First-principles data

BiCrO3 (P21/c)
functional: r2SCAN
Néel point: 81 K
T_ord (mean field): 167 K
width of the magnon spectrum: 30 meV
experiment: BiCrO3 (perovskite): Néel temperature = 110 K

Ca3Mn2N4 (Pnna)
functional: r2SCAN
Néel point: 104 K
T_ord (mean field): 550 K
Weiss temperature θW: -646 K